Q: What does HSE06 on r2SCAN geometries give for In on Si's site at the Si core of the 90° Shockley partial in SiC in F-43m (Burgers vector 1/6⟨112⟩, line along ⟨110⟩, glide plane (111), core structure: glide set, with the double-period reconstruction, one defect per 12.3 Å of line) (remark: the same calculation in r2SCAN missed its lab check in Si)?
A: The segregation energy to the dislocation with E_F at VBM + 0.64 eV, sign chosen so that positive means attraction is 2.26 eV and the segregation energy to the dislocation with E_F at VBM + 2.23 eV, sign chosen so that positive means attraction is 1.21 eV.

Task: estimate the HSE06 ΔSCF result for an O atom (bonded to 2 Si at 1.62 to 1.64 Å with an angle of 150°; 2.0 Å from the defect's centre; at the Si0.5Ge0.5/SiO2 interface at the channel's lower face) at a Si dangling bond (backed by one Ge, one O and one Si) with added F (charge 0; 0.2 Å into the amorphous SiO2 from the Si0.5Ge0.5/SiO2 interface at the channel's lower face) in a stack of HfO2/SiO2 on Si0.5Ge0.5(001) strained to Si (remark: atoms' shifts narrowly missed their lab check; one small model of the interface; the alloy is an ordered stand-in).
Answer: O 1s BE shift vs. the mean BE inside defect-free a-SiO2 on the channel's top surface -1.11 eV

Task: estimate the DFT-HSE06 result for the Au_Ga defect in InGaZnO4 in P2/m (Ga and Zn ordered in rows, charge -1, spin 1/2, about Cs symmetry, nucleus: Au with 5 O at 2.07 to 2.35 Å, part of the defect and with the most spin) (remark: transition-metal guests' couplings missed their lab check; the orbital term is left out, and may be large).
Answer: principal component of the ¹⁹⁷Au HFC tensor with the smallest absolute value -29.1 MHz, middle-magnitude ¹⁹⁷Au hyperfine A-tensor eigenvalue 33.3 MHz, largest-magnitude ¹⁹⁷Au hyperfine A-tensor eigenvalue -49.3 MHz and core contribution to the ¹⁹⁷Au Fermi-contact term (A_1c) -90.5 MHz

Q: What does DFT-r2SCAN give for an ordered alloy with As on 1 of 16 Ge sites in Ge in Fd-3m (neutral Ge15As cell of symmetry F-43m, in tension along [111], other stresses relaxed) (remark: not checked against measurements; earlier instabilities weren't tested)?
A: The ideal tensile strength σ_ideal at the first Cauchy stress maximum is 12.4 GPa, the critical engineering strain ε_c at peak tensile stress is 17.5 % and the relative change in ideal tensile strength (ITS) compared with the undoped material is -14.6 %.

Task: estimate the LAK ΔSCF on r2SCAN geometries result for a metal with a share of the trapped electrons at an O vacancy (charge 0) in a-InGaO (In:Ga = 1:1) (remark: not checked against measurements; a learned potential made the glass; some sites may ionize in a larger cell; some sites aren't minima in HSE06; some sites include a lasting rearrangement of the glass).
Answer: In 3d ⟨ΔE_b⟩ over 31 In sites (zero at the mean In binding energy of the film without defects) -0.32 eV, lowest In 3d binding energy shift among 31 In sites with respect to the In average in the defect-free film -0.87 eV, XPS binding-energy shift of In 3d from the indium average in the defect-free film (highest value among 31 sites where the probed atom is In) 0.18 eV, 1σ of the In 3d CLS (N = 31 sites with In as that atom) 0.26 eV, In 3d ⟨ΔE_b⟩ over the 4 sites with bonds to 3 O (zero at the mean In binding energy of the film without defects) -0.16 eV and In 3d ⟨ΔE_b⟩ over the 20 sites with bonds to 4 O (zero at the mean In binding energy of the film without defects) -0.31 eV

Task: estimate the r2SCAN+rVV10 result for polar orthorhombic (Pca21) HfO2 with Gd on 12.5% of the cation sites and compensating vacancies on 3.12% of the O sites (clamped to the polar phase's (111) plane at +2% biaxial strain, in its own lowest orientation, one quasi-random Hf28Gd4O62 cell).
Answer: Bader charge of Gd (average) 2.21 e, Bader charge of Hf (average) 2.72 e and Bader charge of O (average) -1.37 e

Q: What does LAK on r2SCAN geometries give for an O atom (bonded to 1 In and 3 Ga at 1.95 to 2.38 Å) in a-InGaO (In:Ga = 2:1) (defect-free, quenched sample 8) (remark: such values missed their lab check; a learned potential made the glass)?
A: The ¹⁷O QCC (C_Q) is -2.11 MHz.

Q: What does r2SCAN molecular dynamics give for a recoiling O atom in MgO in Fm-3m (bonded to 6 Mg, 184-atom cell at 0 K, kicked about 3° off [211], 33° from pointing at a bonded neighbour, on a line that passes 1.1 Å from the Mg atom 1.8 Å ahead)?
A: The peak kinetic energy of any non-PKA atom (39.1 eV recoil) is 14.2 eV.